DFT results

At the r2SCAN meta-GGA level, Zr4Nb5WAl2 (Amm2) shows a logarithmic average phonon frequency ω_log of 13.3 meV, a defect-free London length λL with the r2SCAN functional of 101 nm, a r2SCAN superconducting coherence length in the clean limit of 5 nm, a superconducting gap variation over the Fermi surface (r2SCAN) of 48 % and a λep⟨(ħω)²⟩ with the r²SCAN functional of 404 meV².
At the DFT (PBEsol) level, RbSi2P3 (P-4m2) shows a volume of 22 Å^3/atom.